## amorphous TiO2 with 4.1 OH per nm², reaction Mo(MeCp)(CO)2(NO) → Mo(MeCp)(CO)(NO)* + CO (Mo(MeCp)(CO)2(NO) = dicarbonyl(methylcyclopentadienyl)(nitrosyl)molybdenum), 1.46 nm² cell
r2SCAN+rVV10 results
remark: one patch of a glass that a learned potential made
Bader partial charge on the reacting O atom in the transition-state structure: -1.16 e
Bader partial charge on the reacting Mo atom in the transition-state structure: 1.70 e
Bader partial charge on the reacting C atom in the transition-state structure: 1.12 e

## β-Si3N4(0001) with 6.0 Si-H/nm² and 6.0 NH/nm², reaction Si-H* + HfCl4 → Si-HfCl3* + HCl, 1.50 nm² supercell, gas pressure 10 Pa
transition-state theory on rev-vdW-DF2//r2SCAN+rVV10 results
remark: this method missed its lab check on sticking probabilities; with estimated vibrations
log10 of the net rate per site in s⁻¹ at 150 °C, ignoring competing reactions: -21.4
log10 of the net rate per site in s⁻¹ at 250 °C, ignoring competing reactions: -17.5
log10 of the net rate per site in s⁻¹ at 350 °C, ignoring competing reactions: -14.9
log10 of the net rate per site in s⁻¹ at 450 °C, ignoring competing reactions: -13.0